Simulation summary

Within DFT-HSE06, NaAg3VSe4 [P-43m] is found to have a calculated bandgap Eg for a single spin orientation of 2.29 eV.
Within DFT-HSE06, OsPb2LiO6 [P21/c] is found to have a calculated bandgap Eg for a single spin orientation of 0.88 eV.